| formula | case | theory | wire-grid extinction ratio at 273 nm [dB] | wire-grid transmittance at 273 nm [%] |
|---|---|---|---|---|
| orthorhombic palladium diselenide | gap: HSE06, wavelength: 273, period: 110, width: 33, height: 165 | Meep, on r²SCAN with the gap of HSE06 | 26.3 | 44 |